compound	space group	case	theory	result
Al₃Cu₃Rh	R3m	-	PET-OMat-S (machine-learned potential)	ΔHf -0.26 eV atom⁻¹
Au₃Ag₃La₂Sr	P-62m	constrained to the SrLa₂Cu₃Ag₃ lattice	vdW-DF3-opt1	electronic density of states near the Fermi level (within about 0.2 eV) 0.598 states/eV per atom